First-principles data

Q: What does HSE06 ΔSCF on r2SCAN+rVV10 geometries give for a surface Si atom (bonded to 3 Ge, and to O of the adsorbate; 2.7 Å below the adsorbate-free surface's top heavy atom) beside reacted N2O (split into N2 (with no bond to the surface) and O (on Si)) on Si0.5Ge0.5(100) with Si–OH and Ge–H on every dimer, alternating sides along the dimer row (coverage 0.82 × 10¹⁴ cm⁻²) (remark: one random arrangement of the alloy; other products may be lower)?
A: The EB(Si 2p3/2) (adsorbate-free surface E_vac = 0, calibrated to one experimental line) is 104.58 eV and the Si 2p3/2 chemical shift referenced to the substrate's own Si 2p3/2 line is 0.85 eV.

Q: What does HSE06 give for a substitutional Ga impurity at the Si site paired with an interstitial K atom (Ga_Si–K_i) in alpha-quartz silica [P3221, #154] (charge +1, spin 1/2, about C1 symmetry, nucleus: K with 8 O at 2.42 to 3.07 Å, part of the defect, 3.27 Å from the atom with the most spin) (remark: HSE06, which gave the structure, may spread the hole too far; the isotropic part lacks core polarization)?
A: The isotropic hyperfine constant a_iso of potassium-39 is -0.21 MHz and the anisotropic ³⁹K hyperfine constant b (A∥ = a + 2b) is 0.06 MHz.